AsKSiTe (Pca21) was studied in DFT (r2SCAN), where its shear modulus equals 14 GPa and its Young's modulus equals 35 GPa. ZrO (C2/m) was studied in DFT (r2SCAN), where its shear modulus equals 86 GPa and its Young's modulus equals 221 GPa.